Calculated properties

trigonal In1 Sc1 Se3 in #156 / r2SCAN+D3(BJ) (remark: doubtful) / hole effective mass (harmonic mean over directions): 0.854 mₑ
orthorhombic Ag1 Au1 Sn2 in #51, in the unit cell of AuCuSn2 / DFT-PBEsol / ⟨dNN⟩: 2.722 Å / average Ag-site bond length (8 nearest neighbors): 2.745 Å